DFT results

- Rb2Ni3S4 [Fmmm]: HISS calculated direct gap Eg,dir 3.177 eV
- Zr4Ta2C5 [C2/m, monoclinic]: r2SCAN atomic volume 13.5 Å^3/atom